Simulation summary

crystal  symmetry  system  method  remark  result
ordered Cd0.25Zn0.75S  P-43m  Al_i defect  r2SCAN, against HSE06's band edges  -  EC − ED 0.41 eV; acceptor charge transition level referenced to the VBM 2.71 eV; depth of the defect's deepest level from the nearer band edge 1.05 eV
Pd12Cu6Sb  R-3  (11-20) surface  r²SCAN  -  E_vac − EF 4.82 eV
Cr3Ir7  Amm2  (031) surface  r²SCAN  -  surface energy γ 2.91 J/m2
PbZn16Si7O40  Cm  (110) surface  r²SCAN  may be polar  surface energy γ 0.84 J/m2